Calculated properties

CaLa3Mg2 (P4/mmm) by r²SCAN => absorption of a small sphere in water (400 to 700 nm) 25 μm²/μm³, absorption of a small sphere in water (700 to 1350 nm) 4.4 μm²/μm³
Sr3Sn2N2 (P2_1/m) by r2SCAN+rVV10 => absorption of a small sphere in water (400 to 700 nm) 13 μm²/μm³, absorption of a small sphere in water (700 to 1350 nm) 8.3 μm²/μm³
TiN (R3m) by r²SCAN => absorption of a small sphere in water (400 to 700 nm) 21 μm²/μm³, absorption of a small sphere in water (700 to 1350 nm) 3.8 μm²/μm³
LaPt2Al3 (P6/mmm) by r²SCAN => absorption of a small sphere in water (400 to 700 nm) 24 μm²/μm³, absorption of a small sphere in water (700 to 1350 nm) 6.7 μm²/μm³
SrMgAl (C2/m) by r²SCAN => absorption of a small sphere in water (400 to 700 nm) 19 μm²/μm³, absorption of a small sphere in water (700 to 1350 nm) 5.1 μm²/μm³
Ca5Rh2Au (I4/mcm) by r²SCAN => absorption of a small sphere in water (400 to 700 nm) 24 μm²/μm³, absorption of a small sphere in water (700 to 1350 nm) 6.9 μm²/μm³
BaSn5 (Immm) by r²SCAN => absorption of a small sphere in water (400 to 700 nm) 12 μm²/μm³, absorption of a small sphere in water (700 to 1350 nm) 3.2 μm²/μm³
Mg2RhBi2 (I41/amd) by r2SCAN+rVV10 => absorption of a small sphere in water (400 to 700 nm) 19 μm²/μm³, absorption of a small sphere in water (700 to 1350 nm) 5.7 μm²/μm³
ScAu6Zn6 (Immm) by r²SCAN => absorption of a small sphere in water (400 to 700 nm) 16 μm²/μm³, absorption of a small sphere in water (700 to 1350 nm) 3.3 μm²/μm³
Ba2Cu2Ga (R-3m) by r2SCAN+rVV10 => absorption of a small sphere in water (400 to 700 nm) 32 μm²/μm³, absorption of a small sphere in water (700 to 1350 nm) 8.0 μm²/μm³
ScCoPdAl (F-43m) by r²SCAN => absorption of a small sphere in water (400 to 700 nm) 20 μm²/μm³, absorption of a small sphere in water (700 to 1350 nm) 5.6 μm²/μm³
SrNi3Ge2 (P63/mmc) by r²SCAN => absorption of a small sphere in water (400 to 700 nm) 26 μm²/μm³, absorption of a small sphere in water (700 to 1350 nm) 5.6 μm²/μm³